Simulation summary

formula	symmetry	case	method	DOS within ~0.2 eV of EF [states/eV per atom]
ScPt₃Al₂	P6₃/mmc, #194	(10-10) face, 3.7 Å film	GAM	0.590
WMo₂Ru₃	P-6m2, #187	-	r2SCAN	0.830